Simulation summary

We ran r2SCAN+U, under hydrostatic pressure on Zn3MoO4 in P42/mmc and found that its bulk modulus K under hydrostatic loading is 142 GPa.